First-principles data

With r2SCAN meta-GGA, we obtain for Zr₂Al₄C₅ (#166) a magnetic moment of 0.00 μB per atom.
With r2SCAN meta-GGA, we obtain for L12 VCo₃ a magnetic moment of 0.46 μB per atom.
With r2SCAN meta-GGA, we obtain for Ca₄SnSb₃ (#156) a magnetic moment of 0.00 μB per atom.
With r2SCAN meta-GGA, we obtain for YU₂C₃ (#139) a magnetic moment of 0.00 μB per atom.
With r2SCAN meta-GGA, we obtain for ZnSbP (P41) a magnetic moment of 0.00 μB per atom.
With r2SCAN meta-GGA, we obtain for Tl2Ge2O7 (C2/m) a magnetic moment of 0.00 μB per atom.
Calculations on BeSnN2 (Pna21) with r2SCAN meta-GGA yield a magnetic moment of 0.00 μB per atom.
With DFT (PBEsol), we obtain for Sc₂Hf₄Ta₃ (#193) a magnetic moment of 0.00 μB per atom.
With r2SCAN meta-GGA, we obtain for NaLiSrSiO₄ (#82) a magnetic moment of 0.00 μB per atom.
With r2SCAN meta-GGA, we obtain for V16Zn5Ga3C6 (P-6m2) (remark: the magnetic order is undecided) a magnetic moment of 0.01 μB per atom.
With r2SCAN meta-GGA, we obtain for TaRe (#221) a magnetic moment of 0.00 μB per atom.
With DFT-LDA, we obtain for YGa₃ (#221) a magnetic moment of 0.00 μB per atom.
With r2SCAN meta-GGA, we obtain for Y₃CoNi₂Al₃ (#189) a magnetic moment of 0.00 μB per atom.
Calculations on Mg₂Ru₂Si (#15) with r2SCAN meta-GGA yield a magnetic moment of 0.00 μB per atom.
Calculations on LaYScAlO₆ (#4) with r2SCAN meta-GGA yield a magnetic moment of 0.00 μB per atom.
With r2SCAN meta-GGA, we obtain for barium tetrafluoroborate (Ba(BF₄)₂) (#118) a magnetic moment of 0.00 μB per atom.
With r2SCAN meta-GGA, we obtain for Ti₅WOsB₆ (#12) a magnetic moment of 0.00 μB per atom.
With r2SCAN meta-GGA, we obtain for Nb₂Ru₂Ir (#83) a magnetic moment of 0.00 μB per atom.
With r2SCAN meta-GGA, we obtain for InAlN₂ (#33) a magnetic moment of 0.00 μB per atom.
With r2SCAN meta-GGA, we obtain for Si₂H₂Se₃ (#169) a magnetic moment of 0.00 μB per atom.
Calculations on InZr₂SnTe₂ (#115) with r2SCAN meta-GGA yield a magnetic moment of 0.00 μB per atom.
With r2SCAN meta-GGA, we obtain for Mg4Zn4TeS7 (P-4m2) a magnetic moment of 0.00 μB per atom.
With r2SCAN meta-GGA, we obtain for Lu₃InO (#221) a magnetic moment of 0.00 μB per atom.
With r2SCAN meta-GGA, we obtain for HfMoB2 (Amm2) a magnetic moment of 0.00 μB per atom.